Computed values

crystal & space group & case & method & result \\
\hline
Ta₅P₆ & No. 193 & +2.25% biaxial strain in the (10-10) plane & MACE-MPA-0 (machine-learned potential) & energy difference ΔE with respect to the unstrained lattice 11.07 meV/atom; average in-plane stress (σxx + σyy)/2 (tensile > 0) 4.672 GPa \\
SrH4O3 & Pmc21 & +1.6% biaxial strain in the (100) plane, other dimensions held & optB88-vdW & energy difference ΔE with respect to the unstrained lattice 1.607 meV/atom; average in-plane stress (σxx + σyy)/2 (tensile > 0) 1.656 GPa \\
Bi₄AsTe₄Cl & No. 12 & -3% biaxial strain in the (100) plane & PBE+D3(BJ) & energy difference ΔE with respect to the unstrained lattice 11.84 meV/atom; average in-plane stress (σxx + σyy)/2 (tensile > 0) -2.008 GPa \\
NbTaO₅ & No. 25 & -1% biaxial strain in the (100) plane & SevenNet-0 (machine-learned potential) & energy difference ΔE with respect to the unstrained lattice 2.547 meV/atom; average in-plane stress (σxx + σyy)/2 (tensile > 0) -2.907 GPa \\
Nb₆W & No. 69 & +2.4% uniaxial strain along [100] & MACE-MPA-0 (machine-learned potential) & energy difference ΔE with respect to the unstrained lattice 6.690 meV/atom; applied uniaxial stress (σ > 0 for tension) 4.959 GPa \\
ordered AlAs₀.₅Sb₀.₅ & No. 115 & +2% biaxial strain in the (001) plane & r²SCAN & energy difference ΔE with respect to the unstrained lattice 6.367 meV/atom; average in-plane stress (σxx + σyy)/2 (tensile > 0) 1.923 GPa \\
ordered Ta₀.₅Nb₀.₅As₀.₅P₀.₅ & No. 44 & +6.75% shear strain between [001] and [010] & GGA-PBEsol & energy difference ΔE with respect to the unstrained lattice 26.88 meV/atom; τ 7.943 GPa \\
hexagonal close-packed elemental lithium & - & +2.4% biaxial strain in the (11-20) plane & SevenNet-l3i5 (machine-learned potential) & energy difference ΔE with respect to the unstrained lattice 0.764 meV/atom; average in-plane stress (σxx + σyy)/2 (tensile > 0) 0.376 GPa \\
WMo2Si6 & C222 & -1% biaxial strain in the (010) plane & GGA-PBEsol & energy difference ΔE with respect to the unstrained lattice 4.563 meV/atom; average in-plane stress (σxx + σyy)/2 (tensile > 0) -5.464 GPa \\
InAgAsI & No. 160 & -1.5% biaxial strain in the (11-20) plane & SevenNet-l3i5 (machine-learned potential) & energy difference ΔE with respect to the unstrained lattice 2.691 meV/atom; average in-plane stress (σxx + σyy)/2 (tensile > 0) -0.879 GPa \\
SnSi3O8 & C2 & -1.2% biaxial strain in the (001) plane & rigid-ion Morse (force field) & energy difference ΔE with respect to the unstrained lattice 0.468 meV/atom; average in-plane stress (σxx + σyy)/2 (tensile > 0) -0.436 GPa \\
ordered Ge₀.₅Si₂.₅N₄ & No. 6 & -2.4% biaxial strain in the (010) plane & SevenNet-0+D3(BJ) (machine-learned potential) & energy difference ΔE with respect to the unstrained lattice 19.82 meV/atom; average in-plane stress (σxx + σyy)/2 (tensile > 0) -12.50 GPa \\
GeSe (germanium(II) selenide) & - & 2D form, +1.5% biaxial strain in its plane & SevenNet-0 (machine-learned potential) & energy difference ΔE with respect to the unstrained lattice 2.407 meV/atom; mean in-plane 2D stress (positive = tensile) 0.569 N/m \\
beta-gallium sesquioxide & No. 12 & -1.5% biaxial strain in the (010) plane & MACE-MPA-0 (machine-learned potential) & energy difference ΔE with respect to the unstrained lattice 4.781 meV/atom; average in-plane stress (σxx + σyy)/2 (tensile > 0) -4.771 GPa \\
FeCo3PtNi3 & Pmm2 & +2.4% uniaxial strain along [010] & MACE-MPA-0 (machine-learned potential) & energy difference ΔE with respect to the unstrained lattice 6.491 meV/atom; applied uniaxial stress (σ > 0 for tension) 7.239 GPa \\
PtS₂ (platinum disulphide) & - & 2D form, +1% biaxial strain in its plane & PET-OMAD-S (machine-learned potential) & energy difference ΔE with respect to the unstrained lattice 2.087 meV/atom; mean in-plane 2D stress (positive = tensile) 0.902 N/m \\